First-principles data

| Compound | Symmetry | Case | Theory | Remark | Structural energy difference relative to the Cmcm form [meV/atom] |
|---|---|---|---|---|---|
| SrZrO3 | #74 | - | LDA | doubtful: it includes the strain energy of another functional's geometry | -2.98 |
| rock-salt SnSe | Fm-3m | - | PBE | doubtful: it includes the strain energy of another functional's geometry | -12.05 |
| rock-salt PbSe | Fm-3m | started as R3m | PW91 | doubtful: it includes the strain energy of another functional's geometry | -57.18 |
| TlI | #194 | - | r2SCAN+rVV10 | - | 124.7 |
| B2 AgCl | - | - | PBE+D2 | doubtful: it includes the strain energy of another functional's geometry | 65.82 |
| LiOH | #129 | - | PBE+D3 | - | -56.94 |
| cubic perovskite CaTiO3 | - | relaxed from Pm-3m | rigid-ion Morse (force field) | - | 24.48 |
| MgTi2O5 | #36 | - | r2SCAN | doubtful: it includes the strain energy of another functional's geometry | 22.93 |
| ferroelectric LiTaO3 | #161 | - | PBEsol | - | -190.6 |
| GeS | P63/mmc | - | MACE-MPA-0 (machine-learned potential) | doubtful: it includes the strain energy of another functional's geometry | 60.68 |
| tetragonal perovskite SrHfO3 | - | - | MACE-MPA-0+D3(BJ) (machine-learned potential) | - | 2.25 |